[r2SCAN+rVV10] amorphous Si36F8O68 representing fluorosilicate glass (SiOF) with 7 at.% F, reaction Si-O + HBr → Si-Br + H-O of one molecule with one Si-O bond, at one 1.62 Å bond picked as typical, with the attacked Si bonded to 4 O, and the leaving O to 2 Si at an angle of 150° to the bond, with the molecule beside it, before it reacts (remark: the glass is a bond-switching model): Bader charge on Si at the site of attack = 3.28 e, leaving O Bader charge = -1.64 e, q_Bader(Br of the molecule) = -0.14 e, net atomic charge of the transferred H from Bader analysis = 0.18 e
[r2SCAN+rVV10] SiBCN glass (H atomic fraction 8%, model stoichiometry Si28B24N54C8H10), reaction Si-N + HBr → Si-Br + H-N of one molecule with one Si-N bond, at one 1.66 Å bond picked as typical, with the attacked Si bonded to 3 N and 1 C, and the leaving N to 1 B and 1 Si at an angle of 144° to the bond, in the product (remark: the glass is a bond-switching model; other bonds change too; the molecule splits at another bond first; the attacked bond doesn't fully break): Bader charge on Si at the site of attack = 2.98 e, leaving N Bader charge = -1.97 e, q_Bader(Br of the molecule) = -0.59 e, net atomic charge of the transferred H from Bader analysis = 0.44 e
[r2SCAN+rVV10] Si40C44H60 model of a-SiC:H at 42 at% H, reaction Si-Si + CH3OH → Si-OCH3 + H-Si of one molecule with one Si-Si bond, at one 2.4 Å bond picked for a low transition state and for a low product, with the attacked Si bonded to 3 C and 1 Si, and the leaving Si to 3 C and 1 Si at angles of 96°, 101° and 118° to the bond, at the transition state (remark: the glass is a bond-switching model): Bader charge on Si at the site of attack = 2.64 e, leaving Si Bader charge = 2.25 e, q_Bader(O of the molecule) = -1.23 e, net atomic charge of the transferred H from Bader analysis = -0.16 e
[r2SCAN+rVV10] amorphous Si4O5N2, reaction Si-O + HBr → Si-Br + H-O of one molecule with one Si-O bond, at one 1.61 Å bond picked as typical, with the attacked Si bonded to 3 O and 1 N, and the leaving O to 2 Si at an angle of 149° to the bond, in the product (remark: a learned potential made the glass; the attacked bond doesn't fully break): Bader charge on Si at the site of attack = 3.14 e, leaving O Bader charge = -1.54 e, q_Bader(Br of the molecule) = -0.70 e, net atomic charge of the transferred H from Bader analysis = 0.68 e
[r2SCAN+rVV10] hydrogenated amorphous silicon carbonitride (SiCN:H) with 21% H (modelled as Si46N32C26H28), reaction Si-N + H2 → Si-H + H-N of one molecule with one Si-N bond, at one 1.87 Å bond picked for a low transition state, with the attacked Si bonded to 3 N and 1 C, and the leaving N to 3 Si at angles of 108° and 133° to the bond, at the transition state (remark: the glass is a bond-switching model): Bader charge on Si at the site of attack = 2.92 e, leaving N Bader charge = -2.12 e, net Bader charge on the reacting molecule's attacking H = -0.35 e, net atomic charge of the transferred H from Bader analysis = 0.23 e
[r2SCAN+rVV10] silicon-rich amorphous SiN:H network in which H makes up 13% of the atoms (Si52N56H16 cell), reaction Si-N + HCl → Si-Cl + H-N of one molecule with one Si-N bond, at one 1.73 Å bond picked as typical, with the attacked Si bonded to 1 H, 2 N and 1 Si, and the leaving N to 3 Si at angles of 108° and 127° to the bond, before the molecule comes (remark: the glass is a bond-switching model): Bader charge on Si at the site of attack = 1.97 e, leaving N Bader charge = -2.33 e
[r2SCAN+rVV10] amorphous Si40O70 cell representing SiOₓ at x = 1.75, reaction Si-O + H2 → Si-H + H-O of one molecule with one Si-O bond, at one 1.65 Å bond picked for a low transition state, with the attacked Si bonded to 3 O and 1 Si, and the leaving O to 2 Si at an angle of 135° to the bond, at the transition state (remark: the glass is a bond-switching model): Bader charge on Si at the site of attack = 2.48 e, leaving O Bader charge = -1.54 e, net Bader charge on the reacting molecule's attacking H = -0.58 e, net atomic charge of the transferred H from Bader analysis = 0.55 e
[r2SCAN+rVV10] organosilicate glass (SiCOH) with CH3/Si = 1 (Si22C22O33H66 model), reaction Si-CH3 + HBr → Si-Br + CH4 of one molecule with one Si-CH3 bond, at one 1.84 Å bond picked as typical, with the attacked Si bonded to 3 O and 1 C, and the leaving C to 3 H and 1 Si at angles of 109°, 112° and 112° to the bond, with the molecule beside it, before it reacts (remark: the glass is a bond-switching model): Bader charge on Si at the site of attack = 3.15 e, leaving C Bader charge = -0.76 e, q_Bader(Br of the molecule) = -0.29 e, net atomic charge of the transferred H from Bader analysis = 0.26 e
[r2SCAN+rVV10] hydrogenated amorphous silicon, with 10% H (modelled as H12Si108), reaction Si-Si + CH3OH → Si-OCH3 + H-Si of one molecule with one Si-Si bond, at one 2.43 Å bond picked for a low product, with the attacked Si bonded to 4 Si, and the leaving Si to 4 Si at angles of 62°, 91° and 119° to the bond, before the molecule comes (remark: a learned potential made the glass): Bader charge on Si at the site of attack = -0.12 e, leaving Si Bader charge = -0.11 e
[r2SCAN+rVV10] a-SiO2 after densification, reaction Si-O + NH3 → Si-NH2 + H-O of one molecule with one Si-O bond, at one 1.65 Å bond picked for a low transition state, with the attacked Si bonded to 4 O, and the leaving O to 2 Si at an angle of 123° to the bond, with the molecule beside it, before it reacts (remark: the glass is a bond-switching model): Bader charge on Si at the site of attack = 3.26 e, leaving O Bader charge = -1.62 e, q_Bader(N of the molecule) = -1.44 e, net atomic charge of the transferred H from Bader analysis = 0.52 e
[r2SCAN+rVV10] non-crystalline La2Si2O7, reaction Si-O + CH3OH → Si-OCH3 + H-O of one molecule with one Si-O bond, at one 1.66 Å bond picked as typical, with the attacked Si bonded to 4 O, and the leaving O to 2 Si at an angle of 118° to the bond, in the product (remark: a learned potential made the glass; other bonds change too): Bader charge on Si at the site of attack = 3.21 e, leaving O Bader charge = -1.49 e, q_Bader(O of the molecule) = -1.38 e, net atomic charge of the transferred H from Bader analysis = 0.67 e
[r2SCAN+rVV10] amorphous Si44O66 cell representing SiOₓ at x = 1.5, reaction Si-O + NH3 → Si-NH2 + H-O of one molecule with one Si-O bond, at one 1.63 Å bond picked as typical, with the attacked Si bonded to 4 O, and the leaving O to 2 Si at an angle of 156° to the bond, with the molecule beside it, before it reacts (remark: the glass is a bond-switching model): Bader charge on Si at the site of attack = 3.27 e, leaving O Bader charge = -1.64 e, q_Bader(N of the molecule) = -1.20 e, net atomic charge of the transferred H from Bader analysis = 0.41 e